{"compound": "a-Si₃N₄ with an areal density of 4.3 per nm² for NH₂ and 4.3 per nm² for NH", "system": "reaction Hthd → thd* + H* (by O-H scission, opening one of the surface's Si-N bonds; Hthd = 2,2,6,6-tetramethyl-3,5-heptanedione (enol)), 2.33 nm² supercell", "method": "rev-vdW-DF2//r2SCAN+rVV10", "remark": "not checked against measurements; its edge-sharing tetrahedra may be unusually reactive; one patch of a glass that a learned potential made; the slab has a lower form", "reaction energy (from the separated reactants to the adsorbed products) [eV]": -0.40}
{"compound": "PCl3 adsorbed on hydroxylated monoclinic ZrO2(-111), with 4.5 bridging OH per nm²", "system": "coverage 0.75 per nm², intact", "method": "r2SCAN+rVV10", "remark": "not checked against measurements; at best metastable, as a reacted form is lower in r2SCAN+rVV10", "adsorption energy (negative if bound) [eV]": -0.81}
{"compound": "α-quartz SiO2", "space_group": "P3221", "system": "As on Si's site next to interstitial O, charge +1, C1 symmetry", "method": "PBEsol at r2SCAN's lattice", "bond length O-O (at the defect) [Å]": 1.466}
{"compound": "CH₃N(CH₂)CH₃ adsorbate on Ni(111)", "method": "rev-vdW-DF2", "net Bader charge on the adsorbate [e]": -0.13, "work function change on adsorption (one adsorbate per 0.85 nm²) [eV]": -1.36, "highest harmonic wavenumber of the adsorbate [cm-1]": 3027}
{"compound": "Ruddlesden-Popper Sr2TiO4", "system": "(001) film at +0.5% biaxial strain, space group I4/mmm", "method": "r2SCAN+rVV10", "remark": "not checked against measurements", "effective coordination number of Ti": 6, "largest displacement of Ti from its ideal site [Å]": 0.00, "largest displacement of O from its ideal site [Å]": 0.04}
{"compound": "Pca21-phase ZrO₂ with silicon on 6.25% of its cation sites and charge-uncompensated vacancies on 1.56% of its O sites", "system": "unstressed, one Zr₃₀Si₂O₆₃ special quasi-random structure, single-domain, long axis labelled 1, positive 3 along the polarization relative to the fluorite parent phase", "method": "HSE", "remark": "not checked against measurements", "elastic constant C44 [GPa]": 81, "elastic constant C55 [GPa]": 42, "elastic constant C66 [GPa]": 89}
{"compound": "TiCp2Cl2 adsorbed on bare Cu(111)", "system": "not dissociated, surface concentration 1.14E14 cm-2", "method": "r2SCAN+rVV10", "shortest bond from adsorbate Cl to surface Cu [Å]": 2.44, "largest change in Ti-Cl bond length on adsorption [Å]": 0.215, "largest change in Ti-C bond length on adsorption [Å]": -0.073, "largest change in C-C bond length on adsorption [Å]": 0.016}
{"compound": "the aqueous equilibrium C6H8NO6⁻ ⇌ C6H7NO6²⁻ + H⁺", "system": "ligand, in any protonation state: nitrilotriacetate", "method": "r2SCAN-D4/SMD//B3LYP-D4 with 12 explicit outer waters", "remark": "the method's mean absolute error on like measurements is 2.0 log units", "pKa at 25 °C": 3.0}
{"compound": "cross-layer N_SeV_Se complex in suspended monolayer 2H-MoSe₂", "method": "r2SCAN+rVV10", "remark": "a lower bound, as the guest's own compounds aren't counted; not checked against measurements", "formation energy when neutral (Mo-rich, with N from N2 gas) [eV]": 1.20, "formation energy when neutral (Se-rich, with N from N2 gas) [eV]": 3.25}
{"compound": "glassy InGaZnO₄", "system": "O atom (neighbours Ga at 1.84 Å (which has 4 O), Zn at 1.91 Å (4 O), Zn at 2.24 Å (4 O), In at 2.27 Å (5 O)), no defects, quench #2, broadening = 1 eV, energy calibrated to expt. ZnO peak", "method": "r2SCAN with a full core hole", "remark": "not checked against measurements; a learned potential made the glass", "peak cross-section of the O K-edge absorption (1st of 4 peaks) [Mb]": 1.10, "peak cross-section of the O K-edge absorption (2nd of 4 peaks) [Mb]": 1.02, "peak cross-section of the O K-edge absorption (3rd of 4 peaks) [Mb]": 0.78, "peak cross-section of the O K-edge absorption (4th of 4 peaks) [Mb]": 0.37}
{"compound": "Nb5Ga13", "space_group": "Cmmm", "system": "r2SCAN structure, axes c < a < b", "method": "r2SCAN + SOC", "ballistic conductance per area (across the (111) plane) [×10¹⁵ S/m²]": 0.283}
{"compound": "Bi₂Ni₃S₂", "space_group": "C2/m", "system": "crystal structure from r²SCAN, lattice constants ordered c < b < a", "method": "r2SCAN + SOC + Boltzmann transport with a constant mean free path", "remark": "not checked against measurements", "transverse orbital magnetoresistance Δρ/ρ (averaged over three axes, with field times mean free path at 100 T nm) [%]": 1.3, "transverse orbital magnetoresistance Δρ/ρ (averaged over three axes, with field times mean free path at 1000 T nm) [%]": 47, "longitudinal orbital magnetoresistance Δρ/ρ (averaged over three axes, with field times mean free path at 100 T nm) [%]": 0.65, "longitudinal orbital magnetoresistance Δρ/ρ (averaged over three axes, with field times mean free path at 1000 T nm) [%]": 17}
{"compound": "clean RuAl(110) slab", "system": "O atom (bonded to S, and to Al of the surface) of intact adsorbed SO2, 1.00 nm⁻² coverage", "method": "PBEsol ΔSCF on r2SCAN+rVV10 geometries", "remark": "its lab check passed, but had no case like this", "core-level O 1s binding energy (from the Fermi level, calibrated to one measured line) [eV]": 530.35}
{"compound": "an isolated pair of neutral Li and C atoms", "system": "lowest electronic state found, head-on collision, by centre-of-mass energy", "method": "scalar-relativistic ωB97M-V", "remark": "not checked against measurements", "distance of closest approach (at 1000 eV) [Å]": 0.1349, "distance of closest approach (at 3000 eV) [Å]": 0.0615}
{"compound": "CoSi₂", "space_group": "Fm3̄m", "system": "Al_{Si}", "method": "PBEsol + defect scattering theory", "remark": "not checked against measurements", "residual resistivity in the dilute limit [μΩ cm per at.%]": 1.10}
{"compound": "amorphous WO₃ surface bearing 4.1 OH groups per square nanometer, a model of the native oxide on W metal", "system": "reaction MoCl5 → MoCl4* + Cl* at a full inhibitor layer of butanethiol (bound by BuSH + OH* → C4H9S* + H2O; 4.1 per nm²), less one molecule per cell,, 1.46 nm² supercell", "method": "HSE06-D3(BJ)//r2SCAN+rVV10", "remark": "not checked against measurements; a product has no bond to the surface, and might desorb; one patch of a glass that a learned potential made", "reaction energy (from the separated reactants to the adsorbed products) [eV]": -1.74}